DFT results

crystal	space group	system	functional	remark	result
Ruddlesden–Popper Sr3Ti2O7	I4/mmm	Mo substituting for Sr (12-fold site), 1 in 12	HSE06	doubtful: it includes the strain energy of another functional's geometry	ΔE_sub 6.9 eV
europium(II) hydride (EuH2)	Pnma, No. 62	(001) face, 10.4 Å film	PBEsol+SOC	-	ionization potential (IP) 2.1 eV
Ba2Au3Si	Pmm2	Zn substituting for Au (next to 2 Si), 1 in 12	r²SCAN+rVV10+SOC	-	density of states within about 0.4 eV of the Fermi energy 0.514 states/eV per atom
BaCF	C2/m, No. 12	arsenic replacing carbon (AsC), 1 in 8	r2SCAN	-	cell length a 7.826 Å; b lattice parameter 4.386 Å; lattice constant c 7.791 Å; average nearest-neighbor distance at the doped site 1.744 Å; per-atom volume change ΔV/V_0 3.098 %